First-principles data

ScInAl2O6 [Cm] was studied in GGA-PBEsol, where its lattice parameter a equals 12.73 angstrom, its b equals 3.144 angstrom, its lattice parameter c equals 5.886 angstrom, its density equals 4.457 g cm⁻³, its average nearest-neighbor distance equals 1.836 angstrom and its conventional unit cell angle β equals 101.7 °.
Within GFN1-xTB (tight binding), Ag [Fm-3m] is found to have a G<sub>Hill</sub> of 21.12 GPa, an E<sub>VRH</sub> of 59.65 GPa, a stiffness matrix element C11 of 131.0 GPa, a stiffness matrix element C12 of 104.4 GPa, a stiffness matrix element C44 of 28.79 GPa and a VRH Poisson's ratio of 0.412. Experiment gives it a shear modulus of 28 GPa (approximate), a Young's modulus of 78 GPa, a C11 of 124 GPa (A1, single crystal, 298 K, adiabatic), a C12 of 93 GPa (cubic, single crystal, 298 K, adiabatic), a C44 of 45.4 GPa (fcc, single crystal, 298 K, adiabatic) and a Poisson's ratio of 0.37 (fcc, annealed).
W2GeSi3 [Amm2] was studied in PW91, where its mean atomic volume equals 14.2 A^3/atom.
Within PET-OMat-S (machine-learned potential), Ta2V3Mo3 [Pmm2] is found to have a mean atomic volume of 15.5 A^3/atom.